DFT results

At the SevenNet-l3i5+D3(BJ) (machine-learned potential) level, LuScO2BrCl (space group Pmm2) shows a formation energy per atom of -3.1 eV/atom. According to MS0, FrSr₂F₅ (space group I4/mmm) has a formation energy per atom of -3.5 eV/atom. At the vdW-DF-C09 level, Cd8S2Te3Se3 (space group P1) shows a formation energy per atom of -0.5 eV/atom. According to PBEsol, lanthanum sulfofluoride (space group R3̄m) has a formation energy per atom of -3.0 eV/atom. At the MACE-MPA-0 (machine-learned potential) level, TiInSeS (space group R3m) shows a formation energy per atom of -0.9 eV/atom. According to PET-OMat-S (machine-learned potential), Pb₆Se₄S (space group C2) has a formation energy per atom of -0.4 eV/atom. At the PET-OMat-S (machine-learned potential) level, LiMoCl₆ (space group R3̄) shows a formation energy per atom of -1.2 eV/atom. According to vdW-DF-C09, W3Rh2Pt (space group P3m1) (remark: doubtful: it includes the strain energy of another functional's geometry) has a formation energy per atom of 0.0 eV/atom.